DFT results

| crystal | case | method | displacement of Ru along the outward surface normal after 118.82 fs [Å] | displacement of Ru along the outward surface normal after 154.82 fs [Å] | displacement of Ru along the outward surface normal after 208.81 fs [Å] |
|---|---|---|---|---|---|
| initially clean Ru(0001) with 7.9 O atoms added per nm² | recoil ejection of Ru from the surface, single MD trajectory, 11.2 eV outward normal recoil of Ru (9 Ru-Ru, 2 Ru-O surface bonds, depth 1.16 Å below the top atom), cell area 0.76 nm², 0 K | r2SCAN molecular dynamics | 3.54 | 4.01 | 4.52 |